optPBE-vdW run on cubic ordered MgS₀.₂₅Se₀.₇₅ (space group Pm3̄m) finished: computed minimum direct band gap = 1.959 eV
TPSSh run on burnt lime, -1.6% uniaxial strain along [110] finished: computed minimum direct band gap = 5.045 eV; vs experimental value: unstrained CaO (NaCl structure, Fm-3m): smallest direct gap 6.88 eV (2 K, at X)
HISS run on MgBiO3 (space group R-3), +2% biaxial strain in the (10-10) plane, other dimensions held finished: computed minimum direct band gap = 2.916 eV, ΔE vs. the undeformed cell = 11.15 meV/atom, average in-plane stress (σ_xx + σ_yy)/2 (tensile > 0) = 6.475 GPa
HSE12+SOC run on orthorhombic In₃AlSbAs₃ (space group Pmm2) finished: computed minimum direct band gap = 0.808 eV, m_h* (harmonic average over directions) = 0.115 mₑ
DSH run on trigonal Ba₂ZnH₆ (barium zinc hydride) (space group P3̄m1), -1.2% biaxial strain in the (0001) plane finished: computed minimum direct band gap = 3.535 eV
revM11 run on orthorhombic AgInSTe (space group I2₁2₁2₁) finished: computed minimum direct band gap = 5.346 eV
r²SCAN run on trigonal InAl₃Sb₃As (space group P3m1) finished: computed minimum direct band gap = 0.161 eV
GW (G₀W₀@PBEsol) run on orthorhombic AgHS (space group Aem2), +0.75% biaxial strain in the (100) plane finished: computed minimum direct band gap = 3.729 eV
DD-r2SCANH run on monoclinic RbLiCd₃O₄ (rubidium lithium cadmium oxide) (space group Cm), -0.5% uniaxial strain along [010] finished: computed minimum direct band gap = 2.886 eV
AM05 run on tetragonal LiAgCl₂ (lithium silver chloride) (space group P4̄m2) finished: computed minimum direct band gap = 2.582 eV
AM05 run on trigonal Al₂BP₃ (space group P3m1), at 4.5 GPa finished: computed minimum direct band gap = 1.362 eV
HSE06 run on rhombohedral ordered AlP₀.₇₅Sb₀.₂₅ (space group R3m), +2.4% uniaxial strain along [0001] finished: computed minimum direct band gap = 1.315 eV
LC-ωPBE run on rhombohedral KNaPb₂Br₆ (potassium sodium lead bromide) (space group R3), +2.4% uniaxial strain along [1-100] finished: computed minimum direct band gap = 7.996 eV
LDA run on Ga4GeAs2Se (space group I-42m) finished: computed minimum direct band gap = 0.248 eV
HSE06 run on orthorhombic ordered In₀.₅Al₀.₅N (space group Pmc2₁), -1.6% biaxial strain in the (010) plane finished: computed minimum direct band gap = 2.581 eV; vs experimental value: In0.5Al0.5N (alloy, wurtzite, P63mc): optical gap 2.56 eV (film, sputtered on sapphire, degenerate n-type 10^20-10^21 cm-3, Burstein-Moss shifted)
GW (G₀W₀@PBE) run on MgZrIrTl (space group F-43m), on the lattice of MgZrIrAl finished: computed minimum direct band gap = 1.471 eV
HSE06 run on Fr2PdH6 (space group Fm-3m), at 2 GPa finished: computed minimum direct band gap = 4.253 eV
N12 run on orthorhombic Al₃PAs₂ (space group Pmm2) finished: computed minimum direct band gap = 1.424 eV
MGGAC run on KMg4Sb3 (space group P4/mmm) finished: computed minimum direct band gap = 1.704 eV
HSE06 run on orthorhombic K₃H₂F (space group Immm), at 1.5 GPa finished: computed minimum direct band gap = 5.245 eV
AM05 run on zinc monoxide, +1.5% shear strain between [0001] and [11-20] finished: computed minimum direct band gap = 0.728 eV; vs experimental value: unstrained ZnO (P63mc): band gap 3.2 eV (300 K)
HSEsol run on orthorhombic HgCd₃STe₃ (space group Amm2) finished: computed minimum direct band gap = 0.415 eV
TASK run on monoclinic In₃AlSb₂As₂ (space group C2), at 2 GPa finished: computed minimum direct band gap = 1.286 eV
r2SCAN+D4 run on orthorhombic ordered InP₀.₇₅Sb₀.₂₅ (space group Amm2), -0.75% biaxial strain in the (100) plane (remark: doubtful: the gap is so narrow that the bands may be crossed or inverted) finished: computed minimum direct band gap = 0.137 eV